Simulation summary

ZnGeSi₂N₄ [I4̄, no. 82], -3% uniaxial strain along [001] by DFT-PBEsol (remark: doubtful) -> density of states N(E) averaged over approximately EF ± 0.2 eV 0.070 states/eV per atom
antiperovskite ZnCo₃C by DFT-PBEsol -> density of states N(E) averaged over approximately EF ± 0.2 eV 0.771 states/eV per atom, near-EF spin polarization -54.30 %, G_VRH 125.8 GPa, E_VRH 322.8 GPa, C11 491.5 GPa, C12 126.2 GPa
SrPbSn₂Se₆ [P4/mmm, no. 123] by DFT (r2SCAN) -> density of states N(E) averaged over approximately EF ± 0.2 eV 0.395 states/eV per atom
Zr₄InAlN₂ [P6̄m2, no. 187] by DFT-PBE -> density of states N(E) averaged over approximately EF ± 0.2 eV 0.375 states/eV per atom
TiAl [P6̄m2, no. 187], -3% biaxial strain in the (0001) plane by DFT-PBEsol -> density of states N(E) averaged over approximately EF ± 0.2 eV 1.041 states/eV per atom, average band velocity magnitude at EF 3.302 10⁵ m/s, mean in-plane stress (negative in compression) -7.682 GPa
HfTiGe2 [Cmmm], +1.5% biaxial strain in the (100) plane by DFT-PBEsol -> density of states N(E) averaged over approximately EF ± 0.2 eV 0.490 states/eV per atom, strain energy Es 3.942 meV atom⁻¹, mean in-plane stress (negative in compression) 2.456 GPa
Zr₃C₂ [P6₃/mmc, no. 194] by SCAN -> density of states N(E) averaged over approximately EF ± 0.2 eV 0.231 states/eV per atom
TaMo₃S₈, nanosheet by PBEsol+SOC -> density of states N(E) averaged over approximately EF ± 0.2 eV 0.287 states/eV per atom
Re3N [P-6m2], +3% biaxial strain in the (11-20) plane by DFT-PBEsol (remark: doubtful: the k-mesh, or the interpolation on it, may be too coarse) -> density of states N(E) averaged over approximately EF ± 0.2 eV 0.470 states/eV per atom, average band velocity magnitude at EF 5.696 10⁵ m/s
Ca2Hg3Sn [R-3m], on the lattice of Ca2Hg3Ge by DFT-PBE (remark: doubtful: the k-mesh, or the interpolation on it, may be too coarse) -> density of states N(E) averaged over approximately EF ± 0.2 eV 0.480 states/eV per atom
MnTe [P6₃/mmc, no. 194], +2.4% biaxial strain in the (0001) plane by DFT (r2SCAN) -> density of states N(E) averaged over approximately EF ± 0.2 eV 0.812 states/eV per atom, average band velocity magnitude at EF 3.580 10⁵ m/s, near-EF spin polarization -39.38 %, largest on-site spin moment 3.252 μB [experiment: unstrained MnTe (NiAs type, P63/mmc): ordered moment 5 μB (for Mn)]
V2AlC MAX phase [P63/mmc], +1% uniaxial strain along [0001] by DFT-PBEsol -> density of states N(E) averaged over approximately EF ± 0.2 eV 0.554 states/eV per atom, strain energy Es 1.105 meV atom⁻¹, uniaxial stress (+ tensile, − compressive) 2.866 GPa